DFT results

tetragonal BaPd2P4 (I4/mmm)
functional: PET-OMat-S (machine-learned potential)
volume: 20 Å3/atom

orthorhombic TlHBr (Immm)
functional: PET-MAD-S 1.6 (machine-learned potential)
volume: 31 Å3/atom

tetragonal Nb4TaMo3 (P4/mmm)
functional: AM05
volume: 17 Å3/atom

Zr2CoSi2 (C2/m), +0.8% uniaxial strain along [010]
functional: r2SCAN
volume: 16 Å3/atom

PbMg2S2Se (Cmc21)
functional: PET-MAD-S 1.6 (machine-learned potential)
volume: 27 Å3/atom

triclinic ZnIn3PTe4 (P1)
functional: HSE06
volume: 32 Å3/atom

orthorhombic TiNiAl2 (Cmcm)
functional: HSE06
volume: 14 Å3/atom

tetragonal ordered Ge0.25Si0.75 (P-4m2), +0.8% uniaxial deformation along [100]
functional: Tersoff (force field)
volume: 21 Å3/atom

orthorhombic Mg2MnHf3Ir6 (Immm)
functional: r2SCAN
volume: 16 Å3/atom

tetragonal Rb2KIrCl6 (I4/m)
functional: rMS-RPBEl
volume: 33 Å3/atom

orthorhombic AgInSb (Fmmm)
functional: PBEsol
volume: 23 Å3/atom

tetragonal Zr2N (P4_2/mnm)
functional: PBEsol
volume: 16 Å3/atom